We ran r²SCAN on the (0001) surface of ZrAl8C7 (space group R-3m) (ending in Al over C, Al and C) and found that its work function Φ is 4.07 eV. We ran r²SCAN on diffusion of the N_S-V_S complex in WS₂ (space group P6₃/mmc, hexagonal) (bulk 2H, q=+1) and found that its migration barrier within the (0 0 1) plane is 3.52 eV and its max. ETS over solute jumps is 3.52 eV. When a statistically disordered mixed crystal of Co₂MnGa₀.₇₅Sb₀.₂₅ (space group Fm3̄m, cubic) is calculated with r²SCAN, the mean nearest-neighbor Co–Ga bond distance is 2.48 Å and the mean nearest-neighbor Co–Sb bond distance is 2.52 Å. We ran HSE on the Ga-Ga pair (GaSb–GaSb) in zinc-blende GaSb (remark: at or just beyond a band edge in HSE06) and found that its (3-/4-) defect level above the top of the valence band is 0.85 eV and its (3-/4-) defect level below the bottom of the conduction band is -0.09 eV.